At the rev-vdW-DF2//r²SCAN+rVV10 level, the reaction O-H* + AsCl3 → O-AsCl2* + HCl (first ligand exchange) on hydroxylated monoclinic HfO2 (-111) with terminal and bridging OH densities of 2.3 and 2.3 nm⁻² respectively (1.31 nm² cell) (remark: not checked against measurements; the reference surface relaxed to a lower form; the surface rearranged as it relaxed) shows a ΔE from infinitely separated reactants to infinitely separated products of -0.53 eV, a final-state energy with the by-product desorbed, referenced to the isolated reactants (best site found) of -0.67 eV, a ΔE (separated reactants → adsorbed products, before desorption) of -0.90 eV and a desorption energy of the gas-phase product of 0.36 eV.

According to LAK ΔSCF on r²SCAN geometries, an In atom (with a share of the trapped electrons; neighbours O at 2.07, 2.14 and 2.22 Å; nearest metal Zn at 2.58 Å; 1.84 Å from the defect) at an O vacancy (charge 0; the missing O was bonded to 3 In and 1 Zn; nearest metals Zn at 1.8 Å, In at 1.8 Å, In at 2.5 Å, In at 2.7 Å and Zn at 3.8 Å) in non-crystalline In-Zn oxide of metal composition In:Zn = 2:1 (remark: not checked against measurements; a learned potential made the glass) has an In 3d chemical shift in binding energy, referenced to the average of all In sites in the defect-free film of -0.57 eV.

At the HSE06 hybrid DFT level, Hf0.5Zr0.5O2 in the monoclinic P21/c phase, anion-doped with Se on 6.25% of anion sites (stress-free, one quasi-random Hf16Zr16O60Se4 cell) shows an εr^S (static, mean) of 21.7, a lowest principal low-frequency permittivity at constant strain, electronic plus ionic of 17.9, an intermediate principal clamped static permittivity ε^S of 23.4 and a largest principal static dielectric constant at fixed strain of 23.8.

At the DD-PBE0 on HSE06 geometries level, osmium replacing indium (Os_{In}) in bixbyite indium oxide (charge +3, spin 1, on the In site with 6 O at a mean 2.19 Å, about C2 symmetry, nucleus: In with 6 O at 2.10 to 2.34 Å, 3.41 Å from the atom with the most spin, mean of 2 alike) shows an indium-115 quadrupole coupling constant eQV_zz/h of 187 MHz and a ∫(ρ↑ − ρ↓) dV over the atom's Voronoi cell of 0.009 electrons.

According to r2SCAN meta-GGA, an isolated [001] nanowire with a diameter of 0.45 nm, made of orthorhombic titanium disilicide [Cmcm, #63] (4 atoms per repeat, as TiSi3) (remark: not checked against measurements; partly reconstructed from the ideal cut; magnetic here, unlike the bulk, perhaps spuriously) has an E − E_bulk per atom (0 K, μ of excess atoms set to that of diamond-cubic Si) of 1.712 eV/atom and a surface energy per nominal area at 0 K (excess atoms referenced to diamond-cubic Si) of 2.18 J/m^2.

At the HSE06 hybrid DFT level, a missing aluminum atom adjacent to magnesium replacing aluminum (v_{Al}–Mg_{Al}) in alpha-alumina [R-3c, #167] (in its lowest form at each charge) (remark: the pair may not be bound; the supercell may bias an open shell's anisotropy; not checked against measurements) shows a lowest diagonal component of the elastic dipole tensor in its principal axes, for charge state -2 and a Fermi level at the valence band edge (positive if it swells the crystal) of 10.1 eV, an intermediate principal component of the defect elastic dipole in charge state -2, Fermi energy at the valence-band maximum, positive for a defect that expands the host of 17.5 eV and a highest elastic dipole principal value for the defect with charge -2, Fermi level at the top of the valence band (expansion positive) of 21.7 eV.

According to RPBE//rev-vdW-DF2, the dissociation step Al(N(CH3)2)F2_ads → Al(N(CH3)2)F_ads + F_ads at the Al-terminated (10-11) facet of Ni2Al3 has an ETS − EIS, with the adsorbed reactant as initial state of 0.50 eV and a transition-state energy referenced to the vapor-phase reactant of -1.45 eV.

According to LAK on r²SCAN geometries, an O atom (bonded to 2 In and 1 Zn; 3.23 Å from the defect) at interstitial H (charge +1; as a hydroxyl; nearest metals Zn at 2.5 Å, In at 2.6 Å, In at 2.6 Å, In at 2.7 Å and In at 3.1 Å) in non-crystalline In-Zn oxide of metal composition In:Zn = 1:1 (remark: such values missed their lab check; a learned potential made the glass; includes a lasting rearrangement of the glass) has a C_Q(¹⁷O) of 4.72 MHz.

At the HSE06 on r²SCAN geometries level, an O atom (bonded to 1 Ga and 2 Zn; 2.97 Å from the defect) at an O vacancy holding one H (charge +1; as H on metal; the missing O was bonded to 1 Ga and 2 Zn; nearest metals Ga at 1.7 Å, Zn at 1.9 Å, Zn at 3.3 Å, Zn at 3.3 Å and Ga at 3.3 Å) in non-crystalline Ga-Zn oxide of metal composition Ga:Zn = 1:2 (remark: such values missed their lab check; a learned potential made the glass) shows a C_Q(¹⁷O) of -5.40 MHz.

At the LAK on r²SCAN geometries level, a Zn atom (with a share of the trapped electrons; neighbours O at 1.94, 1.99 and 2.01 Å; nearest metal In at 2.61 Å; 2.53 Å from the defect) at an O vacancy holding one H (charge -1; as H on metal; the missing O was bonded to 1 Ga and 2 Zn; nearest metals Ga at 1.8 Å, Zn at 1.9 Å, Zn at 2.5 Å, Ga at 2.9 Å and Zn at 3.4 Å) in non-crystalline In–Ga–Zn oxide with [In]:[Ga]:[Zn] = 1:3:6 (remark: such values missed their lab check; a learned potential made the glass; it may ionize in a larger cell; metals trap two of the electrons, and in HSE06 such forms are almost never as stable as charge +1) shows a zinc-67 quadrupolar coupling C_Q of -18.8 MHz and an EFG asymmetry parameter η of 0.69.

At the HSE06 on r²SCAN geometries level, silver interstitial in amorphous GeSe (charge +1, Fermi level at mid-gap, mean over cells' lowest sites) (remark: not checked against measurements; a learned potential made the glass) shows a solution energy relative to a free Ag atom of -2.35 eV.

According to r²SCAN-D4//ωB97X-D3(BJ), the bimolecular oxidative-addition reaction between PtCl2(CO)(g) and H2S(g) producing PtH(SH)Cl2(CO)(g) (remark: the same calculation in ωB97M-V missed its lab check on transition metals' reaction enthalpies; a species has a lower, rearranged form) has a ΔH_rxn at 298 K of -37.8 kJ/mol.

At the r²SCAN+rVV10 level, a free-standing (10-10) film of 6 cation layers cut from wurtzite (P63mc) ZnO (2×1 cell, bare, doped with 1 Ga for Zn and 1 N for O per 34 Å² cell, dopants in the outermost cation layer) (remark: not checked against measurements) shows a mean bond-vector displacement upon doping in cation plane 1 from the face nearest the dopants of 0.09 Å, a mean bond-vector displacement upon doping in cation plane 2 from the face nearest the dopants of 0.04 Å, a mean bond-vector displacement upon doping in cation plane 3 from the face nearest the dopants of 0.01 Å, a mean bond-vector displacement upon doping in cation plane 4 from the face nearest the dopants of 0.00 Å, a mean bond-vector displacement upon doping in cation plane 5 from the face nearest the dopants of 0.00 Å and a mean bond-vector displacement upon doping in cation plane 6 from the face nearest the dopants of 0.00 Å.

According to binary-encounter-Bethe (BEB) theory on G0W0 levels//ωB97X-D3(BJ), gaseous SnMeEt (name: ethyl(methyl)tin) (remark: not checked against measurements) has a Maxwell-averaged electron ionisation rate coefficient ⟨σv⟩ at Te = 2 eV of 9e-16 m³/s, a Maxwell-averaged electron ionisation rate coefficient ⟨σv⟩ at Te = 3 eV of 5.4e-15 m³/s, a Maxwell-averaged electron ionisation rate coefficient ⟨σv⟩ at Te = 5 eV of 2.8e-14 m³/s and a Maxwell-averaged electron ionisation rate coefficient ⟨σv⟩ at Te = 10 eV of 1.2e-13 m³/s.

According to r²SCAN+rVV10, the reaction SiCl4(g) + H* → SiCl3* + HCl(g) (exchange with a surface group; the two bonds swap partners) at a surface Ge atom on Ge(001) surface with a 2×1 surface unit cell and H termination (2.56 nm² cell) has a zero-point energy correction to the reaction energy from the separated reactants to the separated products of -0.04 eV.

According to rev-vdW-DF2, Ge in place of one Si atom in the top plane of the Si/Ti-terminated TiSi(210) surface (axes b < c < a) has a Ge height above the topmost atoms of the clean surface of 0.09 Å, a Ge displacement from the ideal lattice site of 0.10 Å, a nearest Ge–Si separation of 2.44 Å, a nearest Ge–Ti separation of 2.57 Å, an atoms-in-molecules (AIM) charge of germanium of -1.07 e and a maximum host-atom displacement Δr_max of 0.03 Å.